DFT results

## eta-AuSn4 (space group Ccce), (001) surface, 13.1 Å film
GGA-PBEsol results
E_vac − E_F: 4.21 eV

## Ni2AlAs (space group Pmn21), (010) surface, 10.8 Å film
GGA-PBE results
surface energy σ: 1.96 J m-2

## PtTe (space group R-3m), 2D sheet, 4L
r2SCAN+rVV10 results
cleaving energy: 0.66 J m-2

## LiN₆NaSi₄ (space group Cm)
GGA-PBEsol results
average nearest-neighbor distance around Na (CN = 5): 2.403 Å
average nearest-neighbor distance around Li (CN = 5): 2.339 Å

## hcp Zn (space group P63/mmc), (0001) surface, 12.4 Å film
GGA-PBEsol results
remark: doubtful: it includes the strain energy of another functional's geometry
surface energy σ: 0.68 J m-2
observed: surface energy = 0.575 J/m² (hcp, single crystal, (0001) face, cleavage)

## AuPZr₄ (space group P4/mcc), (101) facet, 8.3 Å slab
GGA-PBEsol results
mean NN distance: 2.668 Å
height difference between the highest and lowest nuclei in the film: 6.729 Å
shortest nearest-neighbor distance: 2.582 Å

## SnGe (space group F-43m), (110) surface, 6.5 Å film, hydrogen-capped
GGA-PBEsol results
slab thickness between the outermost non-H nuclei: 4.243 Å
minimum interatomic distance excluding H atoms: 2.621 Å

## Co₂NiSi₃V₃ (space group P3m1), substitutional Zn impurity at the Ni site (Zn(Ni)), on 1 of 4 sublattice sites
GGA-PBE results
a: 3.836 Å
lattice parameter c: 9.718 Å
mean dopant–neighbour distance over the 8 closest atoms: 2.478 Å
ΔV_atom/V_atom: 1.327 %

## alpha-NiS, (10-10) facet, 6.0 Å slab
MACE-MPA-0 (machine-learned potential) results
surface energy σ: 0.53 J m-2

## Hf₂Se₆Ti (space group C2/m), 2D sheet, 2L
PBE+D3(BJ) results
cleaving energy: 0.48 J m-2

## AgBa₂F₆Li (space group Fm-3m)
PW91 results
remark: doubtful
direction-averaged hole mass m_h (harmonic mean): 3.340 m0

## Al₂Ga₃InN₆ (space group P3m1), neutral Ga-site vacancy (VGa) (site 1 of 3), calculated in a cell of 36 atoms
PBEsol+D3 results
remark: doubtful: the moment doesn't fit the electron count, so bands are partly filled on this k-mesh
computed widest gap in the density of states around E_F: 0.790 eV
computed energy gap between occupied and unoccupied states: 0.000 eV

## Al₂AsIn₂P₂Sb (space group Pm)
revTPSS results
conduction-band effective mass: 0.11 m0

## Al₄SSeTe₂ (space group P3m1)
HSE06@PBE results
computed widest gap in the density of states around E_F: 1.550 eV
computed energy gap between occupied and unoccupied states: 1.550 eV

## CGeRe₂Y (space group Cmcm)
MACE-MPA-0 (machine-learned potential) results
bulk modulus: 162 GPa

## HfO2 (space group P42/nmc), (100) surface, 5.3 Å film
GGA-PBE results
electron affinity (EA): 2.03 eV
observed: HfO2 (phase not stated): electron affinity = 2.7 eV

## ilmenite-type CdO₃Sn, (0001) facet, 14.8 Å slab
LDA results
surface energy σ: 0.74 J m-2

## P₂SrZn₂ (space group P-3m1), neutral Zn self-interstitial (Znᵢ), 30-site supercell, all Δμ = 0 relative to the elemental phases
AM05 results
remark: doubtful: it includes the strain energy of another functional's geometry
formation energy: 1.94 eV

## ordered W₀.₅Mo₀.₅Si₂ (space group P2₁/m)
GGA-PBEsol results
a: 4.521 Å
lattice parameter b: 4.528 Å
lattice parameter c: 7.836 Å
calculated density: 8.119 g/cm³
mean NN distance: 2.591 Å
conventional unit cell angle β: 90.08 deg

## IrSi₂Ti (space group Pmc2₁)
GGA-PBE results
remark: doubtful: it includes the strain energy of another functional's geometry
enthalpy of formation: -0.51 eV per atom

## wurtzite ZnSe (space group P63mc), (11-20) surface, 6.0 Å film
WC results
electron affinity (EA): 3.55 eV
observed: ZnSe (F-43m): electron affinity = 4.09 eV (approximate value)

## O₄TiW (space group Imm2)
optB88-vdW results
N(E) within ~0.4 eV of E_F: 0.291 states/eV per atom

## Sn2GeSeTe2 (space group P3m1), S substituting for Te (6-fold site), 1 in 8
GGA-PBEsol results
ΔE_sub: -0.28 eV

## α-SeSn, 2D sheet, 3L
LAK results
remark: doubtful
conduction-band effective mass: 1.77 m0